Simulation summary

Ti13Se8S18 (space group P-3); r²SCAN+rVV10; magnetic moment 0.00 Bohr magnetons per atom
ScAgSi (space group F-43m); r²SCAN; magnetic moment 0.00 Bohr magnetons per atom
AgFe(CO3)(SeO3) (space group R3); r²SCAN+U+rVV10; magnetic moment 0.00 Bohr magnetons per atom
Mo2FeAl3 (space group R-3m); r²SCAN; magnetic moment 0.27 Bohr magnetons per atom
Tl2Nb2O7 (space group Fd-3m); r²SCAN+rVV10; magnetic moment 0.00 Bohr magnetons per atom
Ti21W2O48 (space group P2/m); r²SCAN+U; magnetic moment 0.00 Bohr magnetons per atom
GaAl3Sb3As (space group Pmn21); r²SCAN+rVV10; magnetic moment 0.00 Bohr magnetons per atom
CuZnGa2Si3BN8 (space group Pc); HSE; magnetic moment 0.00 Bohr magnetons per atom
Zn2Pt3O8 (space group P4332); r²SCAN; magnetic moment 0.00 Bohr magnetons per atom
O3-cobalt dioxide; HSE06+D3; magnetic moment 0.00 Bohr magnetons per atom
Fe5Co6Si (space group Immm); r²SCAN; magnetic moment 2.11 Bohr magnetons per atom
ZnSc2Ga2O7 (space group P3m1); r²SCAN; magnetic moment 0.00 Bohr magnetons per atom
TiTa2Sb(PO4)6 (space group R3); r²SCANh; magnetic moment 0.00 Bohr magnetons per atom
Cs4Ga2(NH2)(OH)2F7 (space group P1); HSE; magnetic moment 0.00 Bohr magnetons per atom
Mn2IrB2 (space group Cmmm); r²SCAN; magnetic moment 0.00 Bohr magnetons per atom
Zr3N4 (space group C2/m); r²SCAN; magnetic moment 0.00 Bohr magnetons per atom